Computed values

When the second transition state in the aqueous cleavage of the B-O bond of B(OH)2-OSi(OH)3 (a cluster model of borosilicate glass) by OH⁻ (1 further explicit water, etchant at 1 mol/L, associative path; at this point: B-O breaks) is calculated with B3LYP-D4/C-PCM, the d(B–O) for the bond to the leaving group is 2.150 angstrom and the magnitude of the imaginary vibrational frequency is 196 cm⁻¹.

We ran B3LYP-D4/C-PCM on the first transition state in the aqueous cleavage of the B-O bond of B(OH)F-OSi(OH)3 (a cluster model of borosilicate glass) by F⁻ with NH4⁺ (3 further explicit waters, etchant at 1 mol/L, its parts already together, associative path; at this point: B-F forms) and found that its d(B–O) for the bond to the leaving group is 1.373 angstrom, its magnitude of the imaginary vibrational frequency is 187 cm⁻¹, its length of the partially formed B-F bond is 2.061 angstrom and its angle between the incoming and leaving groups at the reaction center is 98 °.